CaRhSi in P4/nmm, (100) surface, 10.2 Å film by LDA (remark: doubtful: it includes the strain energy of another functional's geometry) => surface energy σ 1.40 J m-2
Na4UO5 in I4/m, (001) surface, 4.6 Å film by PBEsol => surface energy σ 0.53 J m-2
In₃P₂As(100) in Pmn2₁, thickness t = 8.4 Å by HSE06 => surface energy σ 0.61 J m-2
In₄GaP₄As(100) in Imm2, thickness t = 8.2 Å by LDA (remark: doubtful: it includes the strain energy of another functional's geometry) => surface energy σ 0.75 J m-2
Ge9C in R3m, (11-20) surface, 5.8 Å film by LDA (remark: doubtful: it includes the strain energy of another functional's geometry) => surface energy σ 0.87 J m-2
SrPt₂In₃(110) in Cmcm, thickness t = 13.5 Å by PET-MAD-S 1.6 (machine-learned potential) => surface energy σ 0.92 J m-2
Pb₂CdSeTe₂(110) in C2/m, thickness t = 12.5 Å by LDA (remark: doubtful: it includes the strain energy of another functional's geometry) => surface energy σ 0.31 J m-2
Bi₃AsS₃(010) in P2₁/m, thickness t = 6.2 Å by PBEsol => surface energy σ 0.61 J m-2
PtPdSi₄(11-20) in R-3m, thickness t = 6.1 Å by SevenNet-0 (machine-learned potential) => surface energy σ 0.59 J m-2
ScAu₈Ag₂(100) in C2/m, thickness t = 21.4 Å by PBEsol => surface energy σ 1.18 J m-2
ZrRuRhGa(110) in F-43m, thickness t = 6.6 Å by PET-OMat-S (machine-learned potential) => surface energy σ 1.82 J m-2
AgInSeTe in Cc, (010) surface, 8.8 Å film by HSE06 => surface energy σ 0.27 J m-2